Computed values

Q: What does RPBE//rev-vdW-DF2 give for MoOF3 adsorbed on Mo(321) (remark: the same calculation in rev-vdW-DF2 missed its lab check)?
A: The adsorption energy (negative if bound) is -3.53 eV and the formation energy (against Mo(s), HF(g), H2O(g) and H2(g)) is -3.78 eV.